Computed values

crystal & case & theory & remark & shortest Ta-Ta bond distance [Å] & longest Ta–Ta bond length [Å] & Ta–O bond length to the adsorbate [Å] & Ta–C bond length to the adsorbate [Å] \\
\hline
bare Ta(110) & surface Ta atom (bonded to 10 Ta, and to O and C of the adsorbate; 0.1 Å above the adsorbate-free surface's top heavy atom; one of 5 alike) beside reacted W(CO)6 (split into C5O5W (on Ta) and CO (on Ta)), coverage 0.81 per nm² & r2SCAN+rVV10 & other products may be lower & 2.81 & 3.38 & 2.22 & 2.37 \\